a-HfO2 with a surface OH coverage of 6.7 per nm², reaction Hf(NMe2)4 → HfC8H24N4(H)* (in which the surface's O-H bond parts, with what it took from the surface in brackets; Hf(NMe2)4 = tetrakis(dimethylamido)hafnium) at a full inhibitor layer of FC6H4NH2 (bound by FC6H4NH2 + OH* → C6H5NF* + H2O; 3.3 per nm²), less one molecule per cell,, in-plane cell area 1.19 nm², pressure of the gas 10 Pa / transition-state theory on rev-vdW-DF2//r²SCAN+rVV10 (remark: not checked against measurements; from a constrained structure, not a true saddle; one patch of a glass that a learned potential made; the product can fall back, so it assumes a further step that takes 1 s; with estimated vibrations) / log10 of the net rate per site in s⁻¹, ignoring competing reactions (150 °C): -8.1 / log10 of the net rate per site in s⁻¹, ignoring competing reactions (250 °C): -10.5 / log10 of the net rate per site in s⁻¹, ignoring competing reactions (350 °C): -12.1
Cu(111) (clean surface), reaction C4H9S* + H2O → Et2S + OH* at a full inhibitor layer of diethyl sulfide (bound by Et2S → C4H9S* + ½ H2; 2.7 per nm²), in-plane cell area 1.48 nm², pressure of the gas 10 Pa / transition-state theory on optB88-vdW//r²SCAN+rVV10 (remark: r2SCAN+rVV10 missed its lab check on layers' densities and losses) / log10 of the net rate per site in s⁻¹, ignoring competing reactions (150 °C): -1.6 / log10 of the net rate per site in s⁻¹, ignoring competing reactions (250 °C): -1.1 / log10 of the net rate per site in s⁻¹, ignoring competing reactions (350 °C): -0.8 / log10 of the net rate per site in s⁻¹, ignoring competing reactions (450 °C): -0.5